{"formula": "MnRu₄Al₃", "sg": "P4/mmm, #123", "xc": "DFT (r2SCAN)", "principal EFG component V_zz at the Mn site [×10²¹ V/m²]": 0.27, "EFG asymmetry parameter η at the Mn site": 0.50, "abs(C_Q) for Mn [MHz]": 2.16, "highest nuclear quadrupole resonance frequency of manganese [MHz]": 0.621, "principal EFG component V_zz at the Ru site [×10²¹ V/m²]": 1.62, "EFG asymmetry parameter η at the Ru site": 0.76}
{"formula": "RbMnScSe₃", "sg": "Cmcm, #63", "xc": "r2SCAN+rVV10", "principal EFG component V_zz at the Rb site [×10²¹ V/m²]": 2.75, "EFG asymmetry parameter η at the Rb site": 0.30, "abs(C_Q) for Rb [MHz]": 8.87, "highest nuclear quadrupole resonance frequency of rubidium [MHz]": 4.50, "principal EFG component V_zz at the Mn site [×10²¹ V/m²]": -2.71, "EFG asymmetry parameter η at the Mn site": 0.05}
{"formula": "C7H7BBr2O4", "sg": "P-1", "xc": "r2SCAN+rVV10", "principal EFG component V_zz at the B site [×10²¹ V/m²]": 3.11, "EFG asymmetry parameter η at the B site": 0.21, "abs(C_Q) for B [MHz]": 3.06, "highest nuclear quadrupole resonance frequency of boron [MHz]": 1.54}
{"formula": "Bi2NiRuO6", "sg": "P21/c", "xc": "r2SCAN+U", "principal EFG component V_zz at the Bi site [×10²¹ V/m²]": -22.4, "EFG asymmetry parameter η at the Bi site": 0.26, "abs(C_Q) for Bi [MHz]": 229, "highest nuclear quadrupole resonance frequency of bismuth [MHz]": 37.9, "principal EFG component V_zz at the Ni site [×10²¹ V/m²]": 3.25, "EFG asymmetry parameter η at the Ni site": 0.22}
{"formula": "Sr₂Bi₄Sb", "sg": "Fmmm, #69", "xc": "r2SCAN+rVV10", "principal EFG component V_zz at the Sr site [×10²¹ V/m²]": 3.16, "EFG asymmetry parameter η at the Sr site": 0.45, "abs(C_Q) for Sr [MHz]": 23.3, "highest nuclear quadrupole resonance frequency of strontium [MHz]": 3.82, "principal EFG component V_zz at the Sb site [×10²¹ V/m²]": 24.8, "EFG asymmetry parameter η at the Sb site": 0.05}
{"formula": "Pd₂VTe₆", "sg": "Pnnm, #58", "xc": "r2SCAN+rVV10", "principal EFG component V_zz at the Pd site [×10²¹ V/m²]": -0.68, "EFG asymmetry parameter η at the Pd site": 0.11, "abs(C_Q) for Pd [MHz]": 10.9, "highest nuclear quadrupole resonance frequency of palladium [MHz]": 3.26, "principal EFG component V_zz at the V site [×10²¹ V/m²]": -3.15, "EFG asymmetry parameter η at the V site": 0.05}
{"formula": "Zr₄Ni₃Rh", "sg": "Pmm2, #25", "xc": "DFT (r2SCAN)", "principal EFG component V_zz at the Rh site [×10²¹ V/m²]": -8.64, "EFG asymmetry parameter η at the Rh site": 0.97}
{"formula": "Cs₆Po₂Se", "sg": "Immm, #71", "xc": "r2SCAN+rVV10", "principal EFG component V_zz at the Po site [×10²¹ V/m²]": -1.84, "EFG asymmetry parameter η at the Po site": 0.02, "principal EFG component V_zz at the Se site [×10²¹ V/m²]": 1.29, "EFG asymmetry parameter η at the Se site": 0.36}
{"formula": "TlTaOBr₄", "sg": "C2, #5", "xc": "r2SCAN+rVV10", "principal EFG component V_zz at the O site [×10²¹ V/m²]": -1.03, "EFG asymmetry parameter η at the O site": 0.30, "abs(C_Q) for O [MHz]": 0.637, "highest nuclear quadrupole resonance frequency of oxygen [MHz]": 0.188}
{"formula": "Fe₂ScF₉", "sg": "P3̄m1, #164", "xc": "r2SCAN+U", "principal EFG component V_zz at the Fe site [×10²¹ V/m²]": 0.181, "EFG asymmetry parameter η at the Fe site": 0.00, "principal EFG component V_zz at the Sc site [×10²¹ V/m²]": -0.38, "EFG asymmetry parameter η at the Sc site": 0.00, "abs(C_Q) for Sc [MHz]": 2.02, "highest nuclear quadrupole resonance frequency of scandium [MHz]": 0.434}
{"formula": "Co₂Ni₂Ir₅", "sg": "C2/m, #12", "xc": "DFT (r2SCAN)", "principal EFG component V_zz at the Co site [×10²¹ V/m²]": -2.27, "EFG asymmetry parameter η at the Co site": 0.69, "abs(C_Q) for Co [MHz]": 23.1, "highest nuclear quadrupole resonance frequency of cobalt [MHz]": 4.69, "principal EFG component V_zz at the Ni site [×10²¹ V/m²]": -0.94, "EFG asymmetry parameter η at the Ni site": 0.65}
{"formula": "Rh5BeGa4", "sg": "P4/mmm", "xc": "DFT (r2SCAN)", "principal EFG component V_zz at the Be site [×10²¹ V/m²]": 0.06, "EFG asymmetry parameter η at the Be site": 0.00, "abs(C_Q) for Be [MHz]": 0.076, "highest nuclear quadrupole resonance frequency of beryllium [MHz]": 0.038}
{"formula": "La2RhIn6Sn2", "sg": "P4/mmm", "xc": "DFT (r2SCAN)", "principal EFG component V_zz at the La site [×10²¹ V/m²]": 0.80, "EFG asymmetry parameter η at the La site": 0.00, "abs(C_Q) for La [MHz]": 3.97, "highest nuclear quadrupole resonance frequency of lanthanum [MHz]": 0.851, "principal EFG component V_zz at the Rh site [×10²¹ V/m²]": -0.96, "EFG asymmetry parameter η at the Rh site": 0.00}
{"formula": "DyCuAs2", "sg": "P4/nmm", "xc": "DFT (r2SCAN)", "principal EFG component V_zz at the Cu site [×10²¹ V/m²]": 0.97, "EFG asymmetry parameter η at the Cu site": 0.00, "abs(C_Q) for Cu [MHz]": 5.14, "highest nuclear quadrupole resonance frequency of copper [MHz]": 2.57}
{"formula": "YRuAsO", "sg": "P4/nmm, #129", "xc": "DFT (r2SCAN)", "principal EFG component V_zz at the Y site [×10²¹ V/m²]": 6.30, "EFG asymmetry parameter η at the Y site": 0.00, "principal EFG component V_zz at the Ru site [×10²¹ V/m²]": 4.80, "EFG asymmetry parameter η at the Ru site": 0.00, "abs(C_Q) for Ru [MHz]": 53.4, "highest nuclear quadrupole resonance frequency of ruthenium [MHz]": 16.0}
{"formula": "BaY₃Ru", "sg": "P6₃/mmc, #194", "xc": "DFT (r2SCAN)", "principal EFG component V_zz at the Ru site [×10²¹ V/m²]": -7.72, "EFG asymmetry parameter η at the Ru site": 0.00, "abs(C_Q) for Ru [MHz]": 85.8, "highest nuclear quadrupole resonance frequency of ruthenium [MHz]": 25.8}